Computed values

GeSi7TaW3 (space group No. 99) | SevenNet-l3i5 (machine-learned potential) | formation energy: -0.31 eV per atom
F8LiNaY2 (space group No. 63), neutral fluorine monovacancy (V_{F}) (next to 1 Li, 1 Na and 2 Y), 24-atom cell | r²SCAN+D3(BJ) | net spin moment of the cell: 1 μB | largest spin moment on one atom: 0.083 μB
Ag4Nb3O12Ta (space group No. 229) | SevenNet-l3i5 (machine-learned potential) (remark: doubtful: the cell and its end members may not have kept one structure) | energy of mixing from AgTaO3 and AgNbO3 in the Pm-3m structure: -0.162 meV/atom
AgPdZr4 (space group No. 123) | DFT (PBEsol) (remark: without LO-TO splitting) | highest zone-center phonon: 225 cm⁻¹
Co2InNb2 (space group No. 127), (100) face, 14.0 Å film | vdW-DF | work function: 3.74 eV
Se4SiY5 (space group No. 87) | MACE-MPA-0 (machine-learned potential) | shear modulus (Hill average): 42.93 GPa | Young's modulus (Hill average): 107.1 GPa | elastic constant C11: 142.6 GPa | elastic constant C12: 37.28 GPa | elastic constant C13: 21.35 GPa | elastic constant C33: 192.1 GPa
CoPd2 (space group No. 12), (100) face, 4.8 Å film | r2SCAN meta-GGA | surface energy: 1.83 J/m²
magnesium tetraboride (space group No. 62), (001) face, 7.4 Å film | DFT-LDA | ionization energy: 3.98 eV
LaYPS (space group R3m), (11-20) surface, 4.0 Å film | r2SCAN meta-GGA | work function: 2.40 eV
MoNTa (space group No. 129), tantalum-site lead (Pb_{Ta}), 1 in 8 | r2SCAN meta-GGA | density of states within about 0.4 eV of the Fermi level: 0.308 states/eV per atom
Co3NbTi2 (space group No. 74) | PET-OMat-S (machine-learned potential) | shear modulus (Hill average): 60.23 GPa | Young's modulus (Hill average): 162.3 GPa | Poisson's ratio (Hill average): 0.347 | longitudinal speed of sound in a polycrystal: 5.840 km/s | transverse speed of sound in a polycrystal: 2.825 km/s | elastic Debye temperature: 397.9 K
AgCaCu2Ni2 (space group No. 44) | TM | density of states within about 0.4 eV of the Fermi level: 0.750 states/eV per atom
PbS2Sn (space group No. 14), lead-site indium (In_{Pb}), 1 in 8 | HSE06 hybrid DFT | computed widest gap near the Fermi level: 0.845 eV | computed gap between filled and empty levels: 0.000 eV; vs measured: undoped PbS2Sn (Pnma): optical gap = 1.05 eV
potassium metatitanate (space group No. 63), potassium-site strontium (Sr_{K}), 1 in 12 | HSE06 hybrid DFT | computed widest gap near the Fermi level: 3.709 eV | computed gap between filled and empty levels: 1.611 eV | net spin moment of the cell: 1 μB | largest spin moment on one atom: 0.578 μB
Zr2NbSi2 (space group P4/mbm) | DFT-LDA | density of states within about 0.4 eV of the Fermi level: 0.474 states/eV per atom
Mo2SeTe3 (space group No. 12), atomically thin sheet, 2 layers | HSE06 hybrid DFT | ionization energy: 5.43 eV